compound & symmetry & system & method & remark & result \\
\hline
the gas-phase protolysis Ru(C2H5)Cp(CO)2 + PH3 → Ru(C2H5)(PH2)(CO)2 + CpH & - & - & ωB97X-D3(BJ) & - & entropy change of the reaction at 298 K and 1 bar 31.2 J/(mol K); ZPE contribution to the enthalpy of reaction 2.9 kJ mol⁻¹ \\
the reaction SiClCH2CHCH2* → SiCH2CHCH2* + Cl* on Co/Si-terminated CoSi2(110) & - & - & rev-vdW-DF2 & not checked against measurements; the surface itself rearranges & ΔrE for separately adsorbed species 0.27 eV \\
Ru(0001) with 0.25 ML of O in hcp hollows, (2×2) & - & band of the symmetric Ru-O stretch of O bonded to Mo and two Ru (one mode per cell) at the reacting site after the step MoO2Cl2 → MoO2Cl* + Cl*, simulation cell of 1.0 nm² & GGA-PBEsol & such values missed their lab check in r2SCAN+rVV10; the product may have lower forms & harmonic vibrational frequency 429 cm⁻¹ \\
amorphous In-Zn mixed oxide with a molar In-to-Zn ratio of 5:1 & - & In atom (bonded to 5 O; to 4 O without the defect; 2.99 Å from the defect) at an O vacancy (charge +2; the missing O was bonded to 3 In; nearest metals In at 2.3 Å, In at 2.5 Å, In at 3.0 Å, In at 3.6 Å and In at 3.7 Å) & r²SCAN & such values missed their lab check, which had only other elements; a learned potential made the glass; includes a lasting rearrangement of the glass & indium-115 quadrupolar coupling C_Q -286 MHz; electric field gradient asymmetry parameter 0.45 \\
fluorinated (-111) facet of m-HfO2 carrying 18.3 F per nm² & - & one impact of a neutral 25 eV He atom, incidence ⊥ surface, F 1.14 Å off the incident axis at height 1.0 Å, Hf 1.30 Å off it at depth 0.5 Å, slab T = 0 K, depth from the top host atom (+ below, − above) & r2SCAN molecular dynamics & the total energy wasn't well conserved; one trajectory, not a mean & potential energy gain after 12.3 fs 4.57 eV; potential energy gain after 14.4 fs 4.54 eV; potential energy gain after 34.6 fs 16.81 eV; potential energy gain after 43.3 fs 9.79 eV; potential energy gain after 107.4 fs 11.55 eV; potential energy gain after 182.8 fs 9.51 eV \\
amorphous phase of In-Ga-Zn-O with 3:1:1 cation stoichiometry & - & In atom (bonded to 5 O; to 6 O without the defect; 2.33 Å from the defect) at an O vacancy holding one H (charge -1; as H on metal; the missing O was bonded to 3 In and 1 Ga; nearest metals Ga at 1.6 Å, In at 1.8 Å, In at 2.3 Å, In at 2.7 Å and In at 3.4 Å) & LAK on r2SCAN geometries & such values missed their lab check, which had only other elements; a learned potential made the glass; metals trap two of the electrons, and in HSE06 such forms are almost never as stable as charge +1 & indium-115 quadrupolar coupling C_Q -128 MHz \\
bare Nb(110) & - & ordered monolayer of the thiol C4H10S (R-SH → RS* + ½ H2, R = butyl), 4.34 molecules per nm², 1 per cell & optB88-vdW on rev-vdW-DF2 geometries & not checked against measurements & reaction energy per molecule relative to the uncoated surface and gas-phase molecules (negative = favorable) -3.07 eV \\
amorphous Ga-Zn mixed oxide with a molar Ga-to-Zn ratio of 1:1 & - & Zn atom (with a share of the trapped electrons; neighbours O at 1.94, 2.01 and 2.16 Å; nearest metal Ga at 2.53 Å; 1.73 Å from the defect) at an O vacancy with one H 2.5 Å away (charge -1; as H on metal; the missing O was bonded to 1 Ga and 2 Zn; the metals nearest to the vacant site are Ga at 1.6 Å, Zn at 1.7 Å, Zn at 2.2 Å, Ga at 2.9 Å and Ga at 3.3 Å) & LAK on r2SCAN geometries & such values missed their lab check; a learned potential made the glass; metals trap two of the electrons; the sign means little, as η is near 1 & ⁶⁷Zn quadrupole coupling constant (C_Q) 23.8 MHz; electric field gradient asymmetry parameter 0.92 \\
monoclinic Ga2O3 & - & substitutional Mo impurity at the Ga site (MoGa), charge 0, spin 3/2, on the Ga site with 6 O at a mean 2.00 Å, about Cs symmetry, nucleus: Mo with 6 O at 2.06 to 2.13 Å, part of the defect and with the most spin & HSE & not checked against measurements & ⁹⁵Mo nuclear quadrupole coupling constant -2.53 MHz; asymmetry parameter η 0.29 \\
gaseous Ca(C11H21N2)2 (C11H21N2 has SMILES CC(=CC(C)=NC(C)C)[N-]C(C)C) & - & from the crystal with space group C2/c, 6 formula units per primitive cell & rev-vdW-DF2 & - & permanent dipole moment 0.12 D; mean Ca–N bond distance 2.357 angstrom \\
bare Al(111) substrate & - & ordered monolayer of the phosphonic acid C4H11O3P (R-PO(OH)2 → RPO3* + H2, R = butyl), coverage 3.63 molecules nm⁻², 1 per surface cell & rev-vdW-DF2 & not checked against measurements; a thicker slab binds a little more weakly & reaction energy per molecule relative to the uncoated surface and gas-phase molecules (negative = favorable) -3.47 eV; ΔE_rxn per unit area (vs uncoated surface + gas, negative if exothermic) -12.6 eV/nm² \\
hydroxylated α-Al2O3(0001) surface with 15.3 bridging OH groups per nm² & - & band of the C-O stretch of CO bonded to Ru (the lower in wavenumber of 2 such; one mode per cell) at the reacting site after the step Ru(chd)(CO)3 → Ru(chd)(CO)2* + CO (chd = 1,3-cyclohexadiene), simulation cell of 1.4 nm² & rev-vdW-DF2 & not checked against measurements; the product may have lower forms & surface-normal component of the infrared intensity per cell 9.0 km/mol \\
t-Hf0.5Zr0.5O2 (101) slab in vacuum (P42/nmc, 6 cation layers) & - & indices relative to a 3.6 × 3.6 × 5.2 Å cell, Hf and Zr ordered in alternate planes, without passivation, 1 Be_Hf and 1 O vacancy per 45 Å² cell, dopants in the slab's central layers & one-shot HSE06 on r2SCAN+rVV10 orbitals and geometries & not checked against measurements; the doped film is only metastable; includes a rearrangement of a face & Be solution energy with wurtzite BeO as the Be source and monoclinic HfO2 as the sink 2.241 eV per Be \\
Si-substituted Hf site in an a-HfO2 layer stack contacted by TiN(001) electrodes & - & in a-HfO2, 3.1 Å from the outermost electrode plane of interface 1, 1N+5O coordination, 8.6×10¹³ cm⁻² & HSE & one site in one model; the defect moves or rebonds away from this site; includes a wider rearrangement of the stack; a hybrid's energy for a metal is a doubtful reference; not checked against measurements & ΔEf at EF = EF(electrode), w.r.t. Si and hcp-Hf 2.95 eV \\
fluorinated bixbyite In2O3(111) with 3.4 F/nm² & - & reaction In* + 3 F* + Htfac(g) → In vacancy + InF2(tfac)(g) + HF(g) (tfac = trifluoroacetylacetonate) at a top In atom (originally bonded to 3 O and 3 F), cell area 1.78 nm² & r2SCAN+rVV10 & this method missed its lab check on which materials etch & overall reaction energy per atom removed 5.81 eV \\
C & Fd-3m, cubic & complex formed by substitutional N and substitutional S (NC–SC), charge +2, spin 1/2, about C3v symmetry, nucleus: C with 4 C at 1.52 to 1.54 Å, 5.35 Å from the atom with the most spin, mean of 3 alike & r2SCAN on HSE06 geometries & in a test radical the isotropic part was over 25% off the all-electron value & carbon-13 contact hyperfine coupling 8.64 MHz; ¹³C anisotropic hyperfine parameter b (A∥ = a + 2b) 1.06 MHz \\